Crystal	Space group	System	Theory	Remark	Result
cleavage of the WHF3–H bond in gas-phase WH2F3	-	-	r2SCAN-D4//ωB97X-D3(BJ)	not checked against measurements	bond dissociation energy at 0 K 2.26 eV
single Zn impurity atom in glassy SiO2 with 1 OH group to 6 Si	-	net charge 0, mean of per-cell minimum-energy sites	r2SCAN	this method missed its lab check; the glass is a bond-switching model	distance from Zn to its nearest atom 1.48 Å
GeNb3S6	P63/mcm	r2SCAN structure	PBEsol + Boltzmann transport with a constant mean free path	the same calculation in r2SCAN missed its lab check; so anisotropic that a polycrystal's value can lie far from the mean	ordinary weak-field Hall coefficient at 295 K (negative if electron-like) (field along a) 11.3 ×10⁻¹⁰ m³/C; ordinary weak-field Hall coefficient at 295 K (negative if electron-like) (field along c) 14.5 ×10⁻¹⁰ m³/C; ordinary weak-field Hall coefficient at 295 K (negative if electron-like) (averaged over directions) 12.4 ×10⁻¹⁰ m³/C
GaN(0001) surface terminated by OH on three quarters of the top Ga and by H2O on the remaining quarter	-	aniline adsorbed, 1.05 nm² supercell, gas pressure 10 Pa	transition-state theory on HSE06-D3(BJ)//r2SCAN+rVV10	not checked against measurements; the polar slab has an unscreened field; the slab has a lower form	log10 of the equilibrium fractional coverage by the intact molecule, ignoring reactions (250 °C) -6.7
bare MgO(100)	-	surface Mg atom (bonded to 5 O, and to Cl of the adsorbate; 0.1 Å above the adsorbate-free surface's top heavy atom; one of 4 alike) beside intact adsorbed ZrCl4, coverage 0.71 per nm²	HSE06 ΔSCF on r2SCAN+rVV10 geometries	its lab check passed, but had no case like this; its calibration, in a metal, may not carry over; a bond of the surface opens	core-level Mg 2p3/2 binding energy (from the vacuum level of the adsorbate-free surface, calibrated to one measured line) 54.09 eV
In-Ga-Zn oxide (amorphous, 2:1:1 metal atomic ratio)	-	O atom (bonded to 2 In and 1 Ga; 3.41 Å from the defect) at interstitial H (charge -1; as a hydroxyl; nearest metals Zn at 2.3 Å, In at 2.6 Å, In at 2.7 Å, In at 3.0 Å and In at 3.0 Å)	HSE06 on r2SCAN geometries	such values missed their lab check; a learned potential made the glass; it may ionize in a larger cell; metals trap two of the electrons, and in HSE06 such forms are almost never as stable as charge +1	quadrupole coupling C_Q of ¹⁷O 5.54 MHz
wet-etch step in which aqueous F⁻ breaks the Si-Cl bond of Si(SiH3)3-Cl (a model cluster for silicon previously etched with a halogen)	-	associative pathway, 4 additional explicit waters, etchant concentration 1 mol/L	ωB97M-V/SMD//B3LYP-D4	this method missed its lab check; no saddle was found, so a constrained structure stands in for it	electronic energy of the first transition state relative to the separated reactants (Si-F forms) -31.9 kJ/mol; electronic energy of the second transition state relative to the separated reactants (Si-Cl breaks) -43.3 kJ/mol
amorphous indium zinc oxide with an atomic In:Zn ratio of 1:3	-	O atom (bonded to 1 In and 3 Zn; 3.39 Å from the defect) at an O vacancy holding two H (charge +2; as one H on metal and a hydroxyl; the missing O was bonded to 3 In and 1 Zn; nearest metals Zn at 2.1 Å, In at 2.1 Å, In at 2.2 Å, In at 2.7 Å and Zn at 2.8 Å)	r2SCAN	such values missed their lab check; a learned potential made the glass	quadrupole coupling C_Q of ¹⁷O 2.16 MHz; field-gradient asymmetry η 0.83